Computed values

Formula; Space group; Theory; Elastic constant C44 [GPa]; Poisson's ratio (Hill average); Longitudinal speed of sound in a polycrystal [km/s]; Transverse speed of sound in a polycrystal [km/s]; Elastic Debye temperature [K]
Fe5Al2; R-3m; MEAM (force field); 51.16; 0.305; 5.931; 3.143; 455.5
LiBa2CuP2; P-6m2; SevenNet-l3i5 (machine-learned potential); 27.33; 0.263; 4.364; 2.475; 282.3